{"formula": "CdCoS2", "sg": "Pna2_1", "case": "(100) surface plane, slab: large", "xc": "the study of adsorption in HSE06 (starting from r2SCAN+rVV10's structures)", "HSE06 adsorption energy of H2O [eV]": -0.66}
{"formula": "O6RhWY", "sg": "Pna2_1", "case": "(310) surface plane", "xc": "the study of adsorption in HSE06 (starting from r2SCAN's structures)", "HSE06 adsorption energy of H2O [eV]": -1.52, "HSE06 adsorption energy of NH3 [eV]": -2.10, "H2O adsorption energy minus NH3 adsorption energy with the HSE06 hybrid functional [eV]": 0.58}
{"formula": "Cr2NiO7", "sg": "P2_1", "case": "(001) surface plane", "xc": "the study of adsorption in HSE06 (starting from r2SCAN's structures)", "HSE06 adsorption energy of H2O [eV]": -0.82}
{"formula": "CuMnO6Te", "sg": "C2", "case": "(001) surface plane", "xc": "the study of adsorption in HSE06 (starting from r2SCAN's structures)", "HSE06 adsorption energy of H2O [eV]": -1.00, "HSE06 adsorption energy of NH3 [eV]": -1.27, "H2O adsorption energy minus NH3 adsorption energy with the HSE06 hybrid functional [eV]": 0.27}
{"formula": "Ba4HfO8Pd2", "sg": "Immm", "case": "(001) surface plane, slab: large", "xc": "the study of adsorption in HSE06 (starting from r2SCAN's structures)", "HSE06 adsorption energy of H2O [eV]": -0.84}
{"formula": "Ce3Pd2O8", "sg": "I4/mmm", "case": "(112) surface", "xc": "the study of adsorption in HSE06 (starting from r2SCAN's structures)", "HSE06 adsorption energy of H2O [eV]": -1.35, "HSE06 adsorption energy of NH3 [eV]": -1.78, "H2O adsorption energy minus NH3 adsorption energy with the HSE06 hybrid functional [eV]": 0.43}
{"formula": "Ba10Cu2Nb15O50Rb3", "sg": "P2/m", "case": "(001) surface plane", "xc": "the study of adsorption in HSE06 (starting from r2SCAN's structures)", "HSE06 adsorption energy of H2O [eV]": -0.62}
{"formula": "NO2SmTi", "sg": "Pmc2_1", "case": "(010) surface plane", "xc": "the study of adsorption in HSE06 (starting from r2SCAN's structures)", "HSE06 adsorption energy of H2O [eV]": -0.71}